AgAlSSe [I2_12_12_1], point defect Pb_Al, 1-in-8 replacement
functional: HSE06
calculated largest gap near EF: 1.362 eV
calculated gap between the highest occupied and lowest unoccupied levels: 0.000 eV